Simulation summary

DFT (r2SCAN) predicts that Sc4Ru2RhSn (R-3m) has an imaginary part of the dielectric constant due to interband transitions at 0.5 eV of 50, an imaginary part of the dielectric constant due to interband transitions at 0.75 eV of 82, an imaginary part of the dielectric constant due to interband transitions at 1 eV of 48, an imaginary part of the dielectric constant due to interband transitions at 1.25 eV of 27, an imaginary part of the dielectric constant due to interband transitions at 1.5 eV of 19 and an imaginary part of the dielectric constant due to interband transitions at 2 eV of 11.
DFT (r2SCAN) gives ordered Mg$_{1.5}$Zn$_{0.5}$Pd (P4/mmm) a real part of the relative permittivity at 633 nm of -14 and an optical dielectric constant (imaginary part, 633 nm) of 12.
DFT (r2SCAN) predicts that Ca$_2$Ir$_4$ZnAs$_3$ (P$\bar{4}$m2) has a formation energy per atom of -0.66 eV atom⁻¹.
DFT (r2SCAN) gives Au$_3$Sn$_2$ (P$\bar{3}$m1) a CIELAB lightness L* of 90, a CIE a* of 1, a CIELAB b* (+ yellow, − blue) of 0.00 and a CIE 1976 a,b chroma of 1.
DFT (r2SCAN) predicts that FeCoPt$_3$ (P2$_1$/m) has a formation energy per atom of -0.22 eV atom⁻¹.
DFT (r2SCAN) predicts that Dy$_2$Ti$_2$O$_5$Se$_2$ (I4/mmm) has an electron effective mass in the ab plane of 0.61 m_e.
DFT (r2SCAN) predicts that ZrTaCr (Imma) has an elastic shear modulus of 43.5 GPa, an elastic modulus (E) of 117 GPa, a Poisson's ratio of 0.34, a theoretical density of 9.77 g/cm^3, a modulus of hydrostatic compression of 121 GPa and a universal anisotropy index A^U of 0.34.
DFT (r2SCAN) gives Y2Rh3Ir2B4 (Fmmm) a density of states at the Fermi level with spin-orbit coupling of 0.36 per eV per atom and an E$_{coh}$ (SOC) of 6.41 eV atom⁻¹.